DFT results

optB86b-vdW predicts that ZnTe [R3m] has a relative energy vs. the wurtzite polymorph of -6.04 meV per atom.